RPBE predicts that a 5-atom Pd cluster on bare TiN(111), ending in Ti (unreacted with the surface) (remark: the same calculation in r2SCAN+rVV10 missed its lab check; a larger cell may hold a lower, longer shape; the slab's magnetism may be an artefact) has an energy of the heaped or upright form less the flat-lying form of 2.18 eV.

rev-vdW-DF2 gives Pt_2 cluster on the clean α-Al2O3(0001) surface (without surface reaction) (remark: the same calculation in r2SCAN+rVV10 missed its lab check; the flat form isn't level) an energy of the heaped or upright form less the flat-lying form of 0.66 eV.

rev-vdW-DF2 predicts that 6-atom tungsten cluster on an unsupported MoS2 monolayer with one out of 16 upper-layer S atoms missing (without surface reaction) (remark: the same calculation in r2SCAN+rVV10 missed its lab check; the flat form isn't level) has an energy of the heaped or upright form less the flat-lying form of -1.41 eV.

rev-vdW-DF2 predicts that Au_6 cluster on α-cristobalite SiO2(101) with 4.9 single silanols per nm² (without surface reaction) (remark: the same calculation in r2SCAN+rVV10 missed its lab check; the flat form isn't level) has an energy of the heaped or upright form less the flat-lying form of -0.42 eV.

DFT (PBEsol) gives Ti_4 on clean distorted-cubic TaN(100) (without surface reaction) (remark: the same calculation in r2SCAN+rVV10 missed its lab check; rests on an intact structure that is metastable against reacting with the surface; a soft, vacancy-free slab, unlike the real crystal) an energy of the heaped or upright form less the flat-lying form of 3.13 eV.

r2SCAN+rVV10 gives a 5-atom Ni cluster adsorbed on Si(111) whose top Si atoms each carry one CH3 (without surface reaction) (remark: this method missed its lab check; may include a change of the surface itself; an atom lies within the surface; a larger cell may hold a lower, longer shape; the flat form isn't level) an energy of the heaped or upright form less the flat-lying form of 1.80 eV.

DFT (PBEsol) gives Al_n (n = 6) on O-precovered Ru(0001) (¼ ML O in hcp hollows, 2×2 periodicity) (without surface reaction) (remark: the same calculation in r2SCAN+rVV10 missed its lab check; a larger cell may hold a lower, longer shape; rests on an intact structure that is metastable against reacting with the surface) an energy of the heaped or upright form less the flat-lying form of 1.22 eV.